DFT results

We ran rigid-ion Morse (force field) on Ba<sub>4</sub>TiSn<sub>3</sub>O<sub>12</sub> (space group Im-3m) (remark: doubtful) and found that its mixing energy relative to BaTiO<sub>3</sub> and BaSnO<sub>3</sub> in the R3m structure is -0.753 meV per atom.

When Ba<sub>4</sub>Ti<sub>3</sub>SnO<sub>12</sub> (space group R3m) is calculated with PBE0 (remark: doubtful: it includes the strain energy of another functional's geometry), the mixing energy relative to BaTiO<sub>3</sub> and BaSnO<sub>3</sub> in the R3m structure is -3.000 meV per atom.